Computed values

## AuN2Te (P-1)
r²SCAN shifted to the HSE06 gap+SOC results
refractive index n for 589 nm light polarised at 30° to the c axis: 2.27
index of refraction at 589 nm along a principal axis tilted 17° from a: 3.36
real part of the refractive index at 589 nm with the electric field 32° off the b axis: 3.01

## monoclinic MoAlO3 (P2_1/m)
DFT-HSE06 results
maximum absolute local magnetic moment on Mo (atomic-sphere integration): 1.65 μ_B

## Sc5Sn3P (P63/mcm)
DFT-r2SCAN results
electronic density of states N(E_F) with SO coupling: 0.37 per eV per atom

## Th6Mn23-type Fe23Y6
DFT-r2SCAN results
ε_1 at 633 nm: 0.29
Im(ε) at 633 nm: 19

## Ni7Ga2Ge2 (P-6m2)
DFT-r2SCAN results
density of states at the Fermi level: 0.39 per eV per atom

## rhombohedral YCa2SbO6 (R3)
DFT-r2SCAN results
average electron effective mass: 0.51 m_0

## cubic SnIr6La12 (Im-3)
DFT-r2SCAN results
5d orbital population per La atom (occupied states): 2.1
centroid of the occupied La 5d PDOS (E_F = 0): -1.96 eV
4f orbital population per La atom (occupied states): 0.2
centroid of the occupied La 4f PDOS (E_F = 0): -1.81 eV
5d orbital population per Ir atom (occupied states): 8.0
centroid of the occupied Ir 5d PDOS (E_F = 0): -2.62 eV

## Tl3NbS4 (I-43m)
DFT-HSE06 results
theoretical bandgap: 3.13 eV
expt.: optical gap 2.5 eV (optical transmittance edge)

## monoclinic C7H11NO7 (P2_1)
r²SCAN+rVV10 results
elastic constant C44: 3.6 GPa
elastic constant C55: 20.0 GPa
elastic constant C66: 8.9 GPa
elastic constant C15: 10.2 GPa
elastic constant C25: 4.8 GPa
elastic constant C35: 9.7 GPa

## tetragonal SnGa4Zn3La2 (P-4m2)
DFT-r2SCAN results
theoretical band gap including spin-orbit coupling: 0.00 eV

## tetragonal OsCs2Cl6 (I4/mmm)
r²SCAN+rVV10 shifted to the HSE06 gap results
ordinary index n_o at 589 nm (E ⊥ c): 1.94
refractive index n in the crystallographic c direction at λ = 589 nm: 1.87

## monoclinic SiP2O7 (P2_1/c)
DFT-r2SCAN results
incompressibility: 188 GPa

## YScNi (P21/m)
DFT-r2SCAN results
density of states at the Fermi level: 1.04 per eV per atom

## Na2MoF6 (P42/mnm)
r²SCAN+U results
hole effective mass along [001]: 34 m_0

## tetragonal IrFe3 (P4/mmm)
DFT-r2SCAN results
average volume of iron atoms by Bader partitioning: 10.9 Å3
average volume of iridium atoms by Bader partitioning: 18.3 Å3

## tetragonal IrTi (P4/mmm)
DFT-r2SCAN results
ratio of absorption cross-section to particle volume for a small sphere suspended in water at wavelengths of 400 to 700 nm: 8.2 μm²/μm³
ratio of absorption cross-section to particle volume for a small sphere suspended in water at wavelengths of 700 to 1350 nm: 5.2 μm²/μm³